First-principles data

DFT-LDA gives orthorhombic TaNbPt (space group Fmmm, no. 69) (at the lattice parameters of TaNbCo) a density of states within about 0.2 eV of the Fermi energy of 0.852 states/eV per atom.
vdW-DF-cx gives hexagonal TiNiGa (space group P-62m, no. 189) (biaxially strained by +1% in the (10-10) plane) a density of states within about 0.2 eV of the Fermi energy of 0.653 states/eV per atom.
HSE predicts that rhombohedral Ga4AlN2P3 (space group R3m, no. 160) has a density of states within about 0.2 eV of the Fermi energy of 0.026 states/eV per atom.
r²SCAN predicts that rhombohedral VNbMoP3 (space group R3, no. 146) has a density of states within about 0.2 eV of the Fermi energy of 0.490 states/eV per atom.
GGA-PBEsol gives rhombohedral GeSn9 (space group R3m, no. 160) (biaxially strained by +1.5% in the (0001) plane) a density of states within about 0.2 eV of the Fermi energy of 0.095 states/eV per atom, a strain energy Es of 4.237 meV atom⁻¹ and an average in-plane stress (tensile positive) of 1.274 GPa.
r²SCAN gives monoclinic Au2Te2Se (space group C2/m, no. 12) a density of states within about 0.2 eV of the Fermi energy of 0.458 states/eV per atom, a VRH shear modulus G of 26.25 GPa, a VRH-averaged elastic modulus E of 71.24 GPa, a VRH Poisson's ratio of 0.357, a polycrystalline longitudinal sound velocity of 3.406 km s⁻¹ and a vt (polycrystal) of 1.606 km s⁻¹.
MS1 predicts that trigonal Sn3Pb3Si2 (space group P3m1, no. 156) (biaxially strained by +1% in the (0001) plane) has a density of states within about 0.2 eV of the Fermi energy of 0.173 states/eV per atom, a strain energy Es of 1.098 meV atom⁻¹ and an average in-plane stress (tensile positive) of 0.645 GPa.
MN15-L gives tetragonal Hf2Ge (space group I4/mcm, no. 140) ((001) biaxial strain, ε∥ = -3%, ε⊥ = 0) a density of states within about 0.2 eV of the Fermi energy of 0.390 states/eV per atom.
HSE12s gives tetragonal LaMo2Sn2C (space group P4/mmm, no. 123) a density of states within about 0.2 eV of the Fermi energy of 0.386 states/eV per atom, a VRH shear modulus G of 91.97 GPa, a VRH-averaged elastic modulus E of 229.3 GPa, an elastic stiffness coefficient c11 of 323.0 GPa, an elastic stiffness coefficient c12 of 78.67 GPa and an elastic stiffness coefficient c13 of 85.76 GPa.
optB88-vdW predicts that MoSi2-type Au2Al (space group I4/mmm, no. 139) has a density of states within about 0.2 eV of the Fermi energy of 0.237 states/eV per atom and an average electron speed at the Fermi level of 11.73 10⁵ m/s.
r²SCAN-L gives tetragonal ZrTiMo (space group I4mm, no. 107) a density of states within about 0.2 eV of the Fermi energy of 1.500 states/eV per atom and an average electron speed at the Fermi level of 2.471 10⁵ m/s.
GGA-PBEsol gives tetragonal ScAuAg (space group I4mm, no. 107) a density of states within about 0.2 eV of the Fermi energy of 0.366 states/eV per atom, an average electron speed at the Fermi level of 5.433 10⁵ m/s, a VRH shear modulus G of 48.35 GPa, a VRH-averaged elastic modulus E of 128.1 GPa, an elastic stiffness coefficient c11 of 147.8 GPa and an elastic stiffness coefficient c12 of 118.1 GPa.
DFT-LDA gives orthorhombic Si2Ge3C (space group Imm2, no. 44) (pressurized to 20 GPa) a density of states within about 0.2 eV of the Fermi energy of 0.060 states/eV per atom.
GGA-PBEsol predicts that trigonal Ru2Al (space group P-3m1, no. 164) (remark: not the ground state) has a density of states within about 0.2 eV of the Fermi energy of 0.613 states/eV per atom, a spin polarisation in the vicinity of the Fermi level of -3.78 % and a largest atomic spin magnetic moment of 1.288 μB.
DFT-LDA predicts that tetragonal GaGe2Sb (space group I-42d, no. 122) has a density of states within about 0.2 eV of the Fermi energy of 0.026 states/eV per atom.
MS-B86bl gives NbCoCu4 (space group F-43m) a density of states within about 0.2 eV of the Fermi energy of 0.410 states/eV per atom.
GGA-PBEsol predicts that tetragonal Co2NiAl (space group P4/mmm, no. 123) (pressurized to 3 GPa) has a density of states within about 0.2 eV of the Fermi energy of 1.221 states/eV per atom, an average electron speed at the Fermi level of 1.860 10⁵ m/s, a spin polarisation in the vicinity of the Fermi level of -70.59 % and a largest atomic spin magnetic moment of 1.303 μB.
r²SCAN+SOC predicts that tetragonal Ti2Li (space group I4/mmm, no. 139) (at the lattice parameters of Ti2Ag) has a density of states within about 0.2 eV of the Fermi energy of 0.637 states/eV per atom and an average electron speed at the Fermi level of 3.447 10⁵ m/s.
GGA-PBEsol predicts that orthorhombic Ba2CuPtGe6 (space group Amm2, no. 38) has a density of states within about 0.2 eV of the Fermi energy of 0.319 states/eV per atom, a VRH shear modulus G of 45.00 GPa, a VRH-averaged elastic modulus E of 113.0 GPa, a VRH Poisson's ratio of 0.255, a polycrystalline longitudinal sound velocity of 4.208 km s⁻¹ and a vt (polycrystal) of 2.412 km s⁻¹.
r²SCAN+SOC predicts that trigonal Cu2InSb2 (space group P-3m1, no. 164) has a density of states within about 0.2 eV of the Fermi energy of 0.367 states/eV per atom.
DFT-LDA predicts that trigonal Cd3SeTe2 (space group P-3m1, no. 164) has a density of states within about 0.2 eV of the Fermi energy of 0.410 states/eV per atom.
GGA-PBEsol predicts that hexagonal TiW3CN3 (space group P-6m2, no. 187) has a density of states within about 0.2 eV of the Fermi energy of 0.263 states/eV per atom, a VRH shear modulus G of 265.2 GPa, a VRH-averaged elastic modulus E of 646.7 GPa, an elastic stiffness coefficient c11 of 703.5 GPa, an elastic stiffness coefficient c12 of 201.8 GPa and an elastic stiffness coefficient c13 of 191.3 GPa.
r²SCAN predicts that monoclinic AlB4N3P2 (space group Cm, no. 8) has a density of states within about 0.2 eV of the Fermi energy of 0.109 states/eV per atom, a VRH shear modulus G of 127.0 GPa, a VRH-averaged elastic modulus E of 309.5 GPa, a VRH Poisson's ratio of 0.218, a polycrystalline longitudinal sound velocity of 10.45 km s⁻¹ and a vt (polycrystal) of 6.270 km s⁻¹.
r²SCAN+D3(BJ)-ATM predicts that tetragonal V3S2 (space group I4/mmm, no. 139) has a density of states within about 0.2 eV of the Fermi energy of 0.665 states/eV per atom.
r²SCAN-L predicts that hexagonal Pt2Ge (space group P-62m, no. 189) (at the lattice parameters of Ni2Ge) has a density of states within about 0.2 eV of the Fermi energy of 0.170 states/eV per atom.
rSCAN gives rutile-type TaO2 a density of states within about 0.2 eV of the Fermi energy of 0.406 states/eV per atom.
r²SCAN+SOC predicts that orthorhombic ScRuGa (space group Imma, no. 74) has a density of states within about 0.2 eV of the Fermi energy of 0.669 states/eV per atom.
GGA-PBEsol predicts that tetragonal LaSc2Cu (space group P4mm, no. 99) has a density of states within about 0.2 eV of the Fermi energy of 1.673 states/eV per atom and an average electron speed at the Fermi level of 2.032 10⁵ m/s.
OFR2 predicts that cubic LaIn2 (space group Fd-3m, no. 227) has a density of states within about 0.2 eV of the Fermi energy of 0.591 states/eV per atom.
r²SCAN gives orthorhombic Ba2ZnCd3Ge4 (space group C222, no. 21) (at the lattice parameters of Ba2MgCd3Ge4) (remark: doubtful) a density of states within about 0.2 eV of the Fermi energy of 0.277 states/eV per atom.
r²SCAN+SOC predicts that orthorhombic Hf2Zr2CN3 (space group Cmmm, no. 65) has a density of states within about 0.2 eV of the Fermi energy of 0.248 states/eV per atom.
HSE predicts that Cu (biaxially strained by +1.5% in the (110) plane) has a density of states within about 0.2 eV of the Fermi energy of 0.225 states/eV per atom and an average electron speed at the Fermi level of 14.49 10⁵ m/s.